First-principles data

Q: What does HSE06 ΔSCF on r2SCAN+rVV10 geometries give for a Si atom (in a molecule with no bond to the surface; bonded to N and 3 C) of intact adsorbed SiMe3(NEt2) on amorphous SiO2 with 4.1 OH per nm² (coverage 0.69 per nm²) (remark: not checked against measurements; one small patch, and a learned potential made the glass; the surface is metastable, as it has a lower form; at best metastable, as a reacted form is lower)?
A: The core-level Si 2p3/2 binding-energy shift (relative to Si bonded to N and 3 C in gaseous SiMe3(NEt2)) is 0.30 eV.